DFT results

Task: estimate the r2SCAN meta-GGA result for an In atom (with a share of the trapped electrons; neighbours O at 2.08, 2.11, 2.29 and 2.32 Å; nearest metal In at 2.84 Å; 2.73 Å from the defect) at interstitial H (charge -1; as a hydroxyl; nearest metals In at 2.6 Å, In at 2.6 Å, In at 2.7 Å, Ga at 2.8 Å and Ga at 2.9 Å) in amorphous InGaO_x (In/Ga = 3/1) (remark: such values missed their lab check, which had only other elements; a learned potential made the glass; it may ionize in a larger cell; metals trap two of the electrons, and in HSE06 such forms are almost never as stable as charge +1).
Answer: ¹¹⁵In C_Q 282 MHz and η (EFG) 0.70

Task: estimate the r2SCAN meta-GGA result for an In atom (bonded to 5 O; to 6 O without the defect; 3.66 Å from the defect) at an O vacancy holding two H (charge 0; as two H on metals; the missing O was bonded to 2 In and 2 Zn; nearest metals In at 2.0 Å, Zn at 2.2 Å, In at 2.3 Å, Zn at 2.5 Å and Zn at 3.5 Å) in reduced-density amorphous InGaZnO4 (ρ = 5.53 g cm⁻³) (remark: such values missed their lab check, which had only other elements; a learned potential made the glass).
Answer: ¹¹⁵In C_Q -286 MHz and η (EFG) 0.84

Q: What does r2SCAN meta-GGA give for an In atom (bonded to 5 O; 3.04 Å from the defect) at an O vacancy (charge 0; the missing O was bonded to 3 In; nearest metals In at 1.5 Å, In at 1.8 Å, In at 3.0 Å, In at 3.6 Å and In at 3.7 Å) in amorphous In2O3 (remark: such values missed their lab check, which had only other elements; a learned potential made the glass)?
A: The ¹¹⁵In C_Q is -294 MHz and the η (EFG) is 0.18.

Task: estimate the HSE06 on r2SCAN geometries result for an In atom (bonded to 5 O; 2.86 Å from the defect) at interstitial H (charge +1; as a hydroxyl; nearest metals Zn at 2.4 Å, In at 2.6 Å, Ga at 2.6 Å, In at 2.7 Å and In at 2.8 Å) in amorphous oxide with a metal composition of In:Ga:Zn = 10:1:1 (remark: such values missed their lab check, which had only other elements; a learned potential made the glass).
Answer: ¹¹⁵In C_Q 253 MHz

Task: estimate the r2SCAN meta-GGA result for an In atom (bonded to 5 O at 2.10 to 2.29 Å) in amorphous InZnO_x (In/Zn = 5/1) (melt-quench model no. 2, without defects) (remark: such values missed their lab check, which had only other elements; a learned potential made the glass).
Answer: ¹¹⁵In C_Q -148 MHz and η (EFG) 0.69

Q: What does r2SCAN with semicore states give for an In atom (bonded to 6 O at 2.06 to 2.30 Å) in amorphous oxide with a metal composition of In:Ga:Zn = 3:1:1 (melt-quench model no. 2, without defects) (remark: such values missed their lab check, which had only other elements; a learned potential made the glass; the sign means little, as η is near 1)?
A: The ¹¹⁵In C_Q is 212 MHz.

Q: What does r2SCAN meta-GGA give for an In atom (bonded to 4 O at 2.03 to 2.13 Å) in amorphous InGaO_x (In/Ga = 2/1) (melt-quench model no. 2, without defects) (remark: such values missed their lab check, which had only other elements; a learned potential made the glass)?
A: The ¹¹⁵In C_Q is -199 MHz and the η (EFG) is 0.46.

Q: What does HSE06 on r2SCAN geometries give for an In atom (bonded to 5 O at 2.05 to 2.17 Å) in amorphous oxide with a metal composition of In:Ga:Zn = 2:1:1 (melt-quench model no. 2, without defects) (remark: such values missed their lab check, which had only other elements; a learned potential made the glass; the sign means little, as η is near 1)?
A: The ¹¹⁵In C_Q is -181 MHz.

Task: estimate the r2SCAN meta-GGA result for an In atom (bonded to 6 O; 3.95 Å from the defect) at an O vacancy holding two H (charge +2; as one H on metal and a hydroxyl; the missing O was bonded to 3 In and 1 Zn; nearest metals Zn at 1.9 Å, In at 2.2 Å, In at 2.2 Å, In at 2.7 Å and Zn at 3.3 Å) in amorphous InZnO_x (In/Zn = 1/1) (remark: such values missed their lab check, which had only other elements; a learned potential made the glass; the structure isn't a minimum in HSE06).
Answer: ¹¹⁵In C_Q -171 MHz and η (EFG) 0.22

Q: What does r2SCAN with semicore states give for an In atom (bonded to 5 O at 2.01 to 2.44 Å) in amorphous InGaO_x (In/Ga = 1/1) (melt-quench model no. 1, without defects) (remark: such values missed their lab check, which had only other elements; a learned potential made the glass)?
A: The ¹¹⁵In C_Q is -189 MHz.

Q: What does r2SCAN meta-GGA give for an In atom (bonded to 4 O; to 6 O without the defect; 2.50 Å from the defect) at interstitial H (charge +1; as a hydroxyl; nearest metals In at 2.5 Å, Zn at 2.5 Å, Zn at 2.5 Å, Ga at 2.7 Å and Ga at 3.0 Å) in amorphous oxide with a metal composition of In:Ga:Zn = 3:1:2 (remark: such values missed their lab check, which had only other elements; a learned potential made the glass)?
A: The ¹¹⁵In C_Q is 124 MHz and the η (EFG) is 0.66.

Task: estimate the r2SCAN meta-GGA result for an In atom (bonded to 5 O at 2.07 to 2.17 Å) in amorphous oxide with a metal composition of In:Ga:Zn = 4:1:1 (melt-quench model no. 1, without defects) (remark: such values missed their lab check, which had only other elements; a learned potential made the glass).
Answer: ¹¹⁵In C_Q 83 MHz and η (EFG) 0.37

Q: What does r2SCAN meta-GGA give for an In atom (bonded to 5 O; to 4 O without the defect; 2.86 Å from the defect) at interstitial H (charge -1; as a hydroxyl; nearest metals Ga at 2.3 Å, Ga at 2.8 Å, In at 2.9 Å, Zn at 2.9 Å and In at 3.3 Å) in amorphous oxide with a metal composition of In:Ga:Zn = 2:2:1 (remark: such values missed their lab check, which had only other elements; a learned potential made the glass; metals trap two of the electrons, and in HSE06 such forms are almost never as stable as charge +1; includes a lasting rearrangement of the glass)?
A: The ¹¹⁵In C_Q is -214 MHz and the η (EFG) is 0.41.

Q: What does LAK on r2SCAN geometries give for an In atom (bonded to 4 O and 1 H; to 5 O without the defect; 2.32 Å from the defect) at interstitial H (charge -1; as H on metal; nearest metals In at 2.0 Å, In at 2.0 Å, In at 2.3 Å, Zn at 3.0 Å and Zn at 3.0 Å) in amorphous oxide with a metal composition of In:Ga:Zn = 4:2:3 (remark: such values missed their lab check, which had only other elements; a learned potential made the glass; usually not the lowest form at this charge; includes a lasting rearrangement of the glass)?
A: The ¹¹⁵In C_Q is 220 MHz.

Task: estimate the r2SCAN with semicore states result for an In atom (bonded to 6 O at 2.09 to 2.50 Å) in amorphous In-Zn oxide (In:Zn = 2:1) (defect-free, quenched sample 1) (remark: such values missed their lab check, which had only other elements; a learned potential made the glass).
Answer: ¹¹⁵In C_Q -285 MHz